Compound  Space group  System  Method  Remark  Result
Pt8Pd2ZnHg  I4/mmm  using the Pt8Ni2ZnHg cell parameters  r2SCAN  -  density of states N(E) averaged over approximately EF ± 0.4 eV 1.019 states/eV per atom
Rb2KZrOF5  I4mm  -  HSE06  -  calculated lowest direct bandgap 6.264 eV
Mo2O3  R-3c  -  PBEsol  -  density of states N(E) averaged over approximately EF ± 0.2 eV 0.156 states/eV per atom
AlRhPdZn  Imm2  -  r2SCAN  -  density of states N(E) averaged over approximately EF ± 0.4 eV 0.362 states/eV per atom
La2Pd2O5  P42/m  -  SevenNet-0 (machine-learned potential)  -  formation enthalpy -2.20 eV/atom
Sr2Cu  I4/mcm  -  PBEsol  -  V/N 33.5 A^3/atom
YInN2  I-42d  -  mTASK  -  conduction-band effective mass 0.47 m_e
Ga2S2Te  I41md  [100] axis strained uniaxially by -1.5%  r2SCAN  -  lattice parameter c 10.26 Å; theoretical density 4.261 g/cm³; ⟨dNN⟩ 2.348 Å; distance from tellurium to the closest atom in its first coordination shell 2.551 Å; longest Te–neighbour distance in the first coordination sphere 2.562 Å; mean transverse strain ε_trans 0.277 %
diplatinum silicide (Pt2Si)  Fm-3m  -  HSE06  without LO-TO splitting  highest phonon wavenumber at q = 0 (without LO–TO splitting) 328 1/cm
Z-phase TaCrN  -  biaxial ε∥ = +1.5%, (001) plane  r2SCAN  -  lowest ω_opt(Γ) (< 0 if imaginary) 107.7 1/cm
RbMg4P2Bi  P4/mmm  -  r2SCAN  -  V/N 27.4 A^3/atom
Nb3MoS8  R3m  -  rVV10  -  unit cell dimension a 6.681 Å; lattice parameter c 18.21 Å; theoretical density 4.467 g/cm³; ⟨dNN⟩ 2.470 Å; distance from niobium to the closest atom in its first coordination shell 2.481 Å; longest Nb–neighbour distance in the first coordination sphere 2.503 Å
Rb2GaF5  P4/mmm  -  r2SCAN  doubtful  reciprocal of the direction-averaged inverse hole effective mass 5.032 m_e
TiVSi2C4  Pm  -  r²SCAN-L  -  V/N 11.3 A^3/atom
CsRb2MnO4  I-4  using the CsRb2ReO4 cell parameters  HISS  -  highest spin moment of any atom 1.685 μB
Rb4Na2AsP  P-6m2  using the K4Na2AsP cell parameters  HSE06  -  calculated band gap Eg 0.99 eV
CuSi  Immm  -  r2SCAN  -  lowest ω_opt(Γ) (< 0 if imaginary) 87.26 1/cm
RbAg3Te2  P-3m1  biaxial ε∥ = -0.8%, (0001) plane  RS-DDH  -  calculated band gap Eg 2.76 eV
AlInSi2S6  Cm  -  PET-MAD-S 1.6+D3(BJ) (machine-learned potential)  -  VRH shear modulus G 24.09 GPa; E_Hill 59.15 GPa; highest Γ-point phonon frequency of the simulation cell 584.8 1/cm; isotropic Poisson ratio (VRH) 0.228
RuCuGa2  P4/mmm  on the lattice of RuIrGa2  GAM  -  density of states N(E) averaged over approximately EF ± 0.2 eV 0.456 states/eV per atom; average band velocity magnitude at EF 5.629 10⁵ m/s
monoclinic aluminum orthoniobate  -  -  LDA  doubtful: it includes the strain energy of another functional's geometry  formation enthalpy -3.21 eV/atom
ScAl2CNO  R-3m  -  AM05  doubtful: it includes the strain energy of another functional's geometry  formation enthalpy -1.63 eV/atom
RbSr2O6At  R-3  -  LDA  -  conduction-band effective mass 0.64 m_e
Al2Ga2GeSb2Te  C2  -  r2SCAN  -  V/N 28.0 A^3/atom